Task: estimate the PBEsol on r²SCAN+rVV10 geometries result for a freestanding Hf0.5Zr0.5O2 membrane with (100) faces and 6 cation layers, derived from the polar oIII polymorph (Pca2_1) (polar axis c, Hf and Zr in alternate planes, 1×2 cell, bare, doped with 2 Sc for Hf and 1 O vacancy per 51 Å² cell, dopants in the second cation layer at the face with the lower vacuum level before doping) (remark: the same calculation in r2SCAN+rVV10 missed its lab check; the doped film is only metastable; the doped film is only metastable with the dopants in the middle; includes a rearrangement of a face with the dopants in the middle).
Answer: segregation energy relative to the film midplane, with E_seg < 0 meaning segregation is favourable -0.091 eV per Sc